Computed values

1. ordered GaSe1.75S0.25 (space group P1, no. 1): MS0 (remark: doubtful: it includes the strain energy of another functional's geometry) formation energy referenced to the P1 phases of GaSe2 and GaS2 -4.435 meV atom⁻¹